DFT results

1. one substitutional Sc at a first-layer Si site on Si/Ti-terminated TiSi₂(131) (C54 structure), indices refer to a cell with a < b < c: r2SCAN+rVV10 on rescaled rev-vdW-DF2 geometries (remark: the same calculation in rev-vdW-DF2 missed its lab check on pure metals) substitutional formation energy E_form (Sc supplied by solid scandium, Si removed to solid silicon) 0.66 eV, segregation energy relative to the equivalent site 4.6 Å below the surface (negative if this site is favored) -0.40 eV